Computed values

DD-RSH-CAM with spin-orbit coupling gives S$_{6}$Sb$_{4}$Se (No. 3) a calculated excess of the least direct gap over the band gap by DD-RSH-CAM of 0.08 eV. DD-RSH-CAM with spin-orbit coupling gives wurtzite-stannite Cu$_{2}$MgSe$_{4}$Si a calculated excess of the least direct gap over the band gap by DD-RSH-CAM of 0.00 eV. DD-RSH-CAM with spin-orbit coupling gives Cd$_{2}$SnTe$_{3}$ (No. 160) a calculated excess of the least direct gap over the band gap by DD-RSH-CAM of 0.17 eV. DD-RSH-CAM with spin-orbit coupling gives ordered Ga$_{0.25}$Al$_{0.75}$Sb (No. 121) a calculated excess of the least direct gap over the band gap by DD-RSH-CAM of 0.17 eV. DD-RSH-CAM predicts that zircon-type O$_{4}$ScV has a calculated excess of the least direct gap over the band gap by DD-RSH-CAM of 0.00 eV. DD-RSH-CAM with spin-orbit coupling gives GeInPSi (No. 26) a calculated excess of the least direct gap over the band gap by DD-RSH-CAM of 0.00 eV. DD-RSH-CAM with spin-orbit coupling predicts that CuZn2AlTe4 (I-4) has a calculated excess of the least direct gap over the band gap by DD-RSH-CAM of 0.00 eV. DD-RSH-CAM with spin-orbit coupling gives ordered BeTe$_{0.5}$Se$_{0.5}$ (No. 122) a calculated excess of the least direct gap over the band gap by DD-RSH-CAM of 0.00 eV. DD-RSH-CAM with spin-orbit coupling predicts that Mg$_{4}$O$_{30}$Zr$_{13}$ (No. 2) has a calculated excess of the least direct gap over the band gap by DD-RSH-CAM of 0.08 eV. DD-RSH-CAM with spin-orbit coupling predicts that Ta(AsO3)(TeO3) (P21) has a calculated excess of the least direct gap over the band gap by DD-RSH-CAM of 0.05 eV. DD-RSH-CAM with spin-orbit coupling gives AsGa$_{3}$Se$_{3}$ (No. 160) a calculated excess of the least direct gap over the band gap by DD-RSH-CAM of 0.07 eV. DD-RSH-CAM with spin-orbit coupling predicts that Hf$_{2}$O$_{6}$PbSr (No. 31) has a calculated excess of the least direct gap over the band gap by DD-RSH-CAM of 0.29 eV. DD-RSH-CAM with spin-orbit coupling gives BiNbO$_{4}$ (No. 15) a calculated excess of the least direct gap over the band gap by DD-RSH-CAM of 0.08 eV. DD-RSH-CAM with spin-orbit coupling gives AgCdBS3 (Cc) a calculated excess of the least direct gap over the band gap by DD-RSH-CAM of 0.15 eV. DD-RSH-CAM with spin-orbit coupling predicts that ordered AgInSe$_{0.5}$S$_{1.5}$ (No. 5) has a calculated excess of the least direct gap over the band gap by DD-RSH-CAM of 0.00 eV. DD-RSH-CAM with spin-orbit coupling gives beta-Ga2O3 (C2/m) a calculated excess of the least direct gap over the band gap by DD-RSH-CAM of 0.00 eV. DD-RSH-CAM with spin-orbit coupling predicts that Bi$_{4}$O$_{12}$Ti$_{3}$ (No. 220) has a calculated excess of the least direct gap over the band gap by DD-RSH-CAM of 0.28 eV. DD-RSH-CAM with spin-orbit coupling predicts that Ba2WO5 (P4mm) has a calculated excess of the least direct gap over the band gap by DD-RSH-CAM of 0.14 eV. DD-RSH-CAM with spin-orbit coupling gives BNbO$_{6}$Te (No. 143) a calculated excess of the least direct gap over the band gap by DD-RSH-CAM of 0.19 eV. DD-RSH-CAM with spin-orbit coupling predicts that CsGaTe$_{2}$ (No. 140) has a calculated excess of the least direct gap over the band gap by DD-RSH-CAM of 0.77 eV. DD-RSH-CAM with spin-orbit coupling predicts that ordered InSe$_{0.25}$S$_{0.75}$ (No. 9) has a calculated excess of the least direct gap over the band gap by DD-RSH-CAM of 0.12 eV. DD-RSH-CAM with spin-orbit coupling predicts that AgCl$_{2}$Li (No. 166) has a calculated excess of the least direct gap over the band gap by DD-RSH-CAM of 0.40 eV. DD-RSH-CAM with spin-orbit coupling gives Ga$_{2}$HfN$_{4}$Zn (No. 31) a calculated excess of the least direct gap over the band gap by DD-RSH-CAM of 0.44 eV. DD-RSH-CAM predicts that chalcopyrite MgN$_{2}$Si has a calculated excess of the least direct gap over the band gap by DD-RSH-CAM of 0.22 eV.